{"formula": "orthorhombic MgZn2O3", "sg": "Imm2", "case": "(010) face, 9.7 Å film", "xc": "r²SCAN", "electron affinity χ [eV]": 4.1}
{"formula": "BaHCl", "sg": "P4/nmm", "case": "neutral Cl vacancy, 24-atom cell, from the pure elements", "xc": "SevenNet-l3i5 (machine-learned potential)", "E_form [eV]": 3.7}
{"formula": "tetragonal ordered Sc0.5In0.5N", "sg": "P4/mmm", "case": "(110) face, 9.1 Å film", "xc": "SCAN", "remark": "doubtful: it includes the strain energy of another functional's geometry", "specific surface energy [J m-2]": 1.1}
{"formula": "NbB (niobium monoboride)", "case": "(001)-oriented slab, about 8 Å thick", "xc": "GGA-PBE", "calculated electronic band gap [eV]": 0.0}